Formula	System	Theory	Remark	Result
H_i in the interface region of HfO2 on In-terminated InAs(001)	6.2 Å into the InAs from interface 1, the upper cation-terminated (001) face of InAs against HfO2, bonded to 1 As at charge +1, bonded to 1 In at charge -1	HSE	one site in one model; its depth differs with its charge; this method missed its lab check	effective correlation energy U (charge 0) -0.61 eV
V_In near the interface of coherently strained In0.5Ga0.5As on InP(001)	d = 2.2 Å from interface 1 into In0.5Ga0.5As, NN: 4 As	HSE	one site in one model; the defect moves or rebonds away from this site; not converged with the cell's size; a broken-symmetry spin state; this method missed its lab check	effective correlation energy U (charge 0) -0.14 eV; effective correlation energy U (charge -1) -0.24 eV
Si substituting for C near the SiO2/4H-SiC interfaces on the (0001) and (000-1) faces, model 3	6.4 Å from the SiO2/4H-SiC(0001) interface (Si face, interface 1), on the SiC side, site bonded to 4 Si	r²SCAN	one site in one model; the same calculation in HSE06 missed its lab check	effective correlation energy U (charge +1) 0.39 eV
O-vacancy defect near the interface of an amorphous La2O3 film on amorphous HfO2	at a depth of 4.3 Å in amorphous HfO2 from interface 1, 3-fold coordinated by Hf	HSE	one site in one model; a nearby site is lower; a lower state of another sort isn't counted; includes a wider rearrangement of the stack; a lower structure may be missing; this method missed its lab check	effective correlation energy U (charge +1) 0.64 eV
As vacancy near the As-terminated In0.5Ga0.5As(001)/Al2O3 interface	IF 1, upper As-terminated (001) In0.5Ga0.5As face against Al2O3, depth 6.8 Å in In0.5Ga0.5As, NN: 2 Ga, 2 In	HSE	one site in one model; includes a wider rearrangement of the stack; this method missed its lab check	effective correlation energy U (charge -1) 0.42 eV
Al vacancy near the interface of SiO2 on the polar faces of Al0.25Ga0.75N	0.6 Å into the Al0.25Ga0.75N from interface 1, the metal face, (0001), of Al0.25Ga0.75N against SiO2, at a site bonded to 3 N + 1 O	TASK	one site in one model; includes a wider rearrangement of the stack; a broken-symmetry spin state; the same calculation in HSE06 missed its lab check	effective correlation energy U (charge +1) 0.07 eV; effective correlation energy U (charge 0) -0.77 eV
a Si vacancy near the interface of SiO2 on Si(111)	3.8 Å into the Si from interface 2, at a site bonded to 4 Si	HSE	one site in one model; a nearby site is lower; a lower state of another sort isn't counted; includes a wider rearrangement of the stack; the defect moves or rebonds away from this site; this method missed its lab check	effective correlation energy U (charge 0) 1.51 eV; effective correlation energy U (charge -1) 0.03 eV
In replacing Hf near the interface of an amorphous HfO2 layer on amorphous InGaZn4O7	at a depth of 2.6 Å in amorphous HfO2 from interface 1, 7-fold coordinated by O	r²SCAN	one site in one model; includes a wider rearrangement of the stack; involves a charge at which the stack's own anions bond to each other; the same calculation in HSE06 missed its lab check	effective correlation energy U (charge 0) -0.13 eV
single N-for-O substitution in an amorphous oxide with cation composition In:Ga:Zn = 4:1:1	averaged across sites	DD-PBE0	a learned potential made the glass; not checked against measurements, and a related check on crystals missed; a single hole may be bound too weakly	effective correlation energy U 0.08 eV
interstitial oxygen near the interface between amorphous Al2O3 and the underlying amorphous In3GaZn2O8	5.0 Å from interface 2 in a-Al2O3, coordinated by 2 Al and 1 O in the 0 charge state and by 3 Al in the -2 charge state	r²SCAN	one site in one model; its depth differs with its charge; the same calculation in HSE06 missed its lab check	effective correlation energy U (charge -1) -0.43 eV
interstitial oxygen near the interface between amorphous HfO2 and the underlying amorphous InGa3Zn2O8	1.0 Å into the amorphous InGa3Zn2O8 layer from interface #2, charge-+2 geometry bonded to 1 Hf + 1 In + 2 O, charge--2 geometry bonded to 2 Hf + 1 In	HISS	one site in one model; not converged with the cell's size; the same calculation in HSE06 missed its lab check	effective correlation energy U (charge +1) 0.76 eV
interstitial O near the interface of amorphous SiO2 on amorphous InGaZnO4	4.7 Å into the amorphous InGaZnO4 from interface 1, bonded to 1 Ga + 1 In + 1 O at charge +2, bonded to 2 Ga + 2 In at charge -2	HSE	one site in one model; includes a wider rearrangement of the stack; the defect moves or rebonds away from this site; not converged with the cell's size; its depth differs with its charge; this method missed its lab check	effective correlation energy U (charge 0) 1.70 eV
H_i in the interface region of Al2O3 on In-terminated InP(001)	6.1 Å into the InP from interface 2, the lower cation-terminated (001) face of InP against Al2O3, bonded to 1 P at charge +1, bonded to 1 In at charge -1	HISS	one site in one model; its depth differs with its charge; the same calculation in HSE06 missed its lab check	effective correlation energy U (charge 0) -0.53 eV
interstitial O near the interface of amorphous HfO2 on monolayer MoS2	0.1 Å into the monolayer MoS2 from interface 2, bonded to 3 Hf at charge +2, bonded to 3 Hf at charge -2	HSE06+D3(BJ)	one site in one model; includes a wider rearrangement of the stack; the defect moves or rebonds away from this site; this method missed its lab check	effective correlation energy U (charge +1) -1.02 eV
an O vacancy near the interface of amorphous Al2O3 on β-Ga2O3(-201)	1.1 Å into the amorphous Al2O3 from interface 1, at a site bonded to 3 Al	TASK	one site in one model; not converged with the cell's size; a lower structure may be missing; the same calculation in HSE06 missed its lab check	effective correlation energy U (charge +1) -0.56 eV
near-interface V_Ga at HfO2/GaAs(110)	interface 2 (lower GaAs (110) vs HfO2), 5.0 Å into GaAs, site with 4 As bonds	r²SCAN	one site in one model; the defect moves or rebonds away from this site; a broken-symmetry spin state; the same calculation in HSE06 missed its lab check	effective correlation energy U (charge 0) -0.61 eV; effective correlation energy U (charge -1) 0.28 eV